Simulation summary

In2ScAg2Pd [I4/mmm] / vdW-DF-cx (remark: doubtful: it includes the strain energy of another functional's geometry) / energy of mixing from In2ScPd3 and In2ScAg3 in the P4/mmm structure -21.19 meV/atom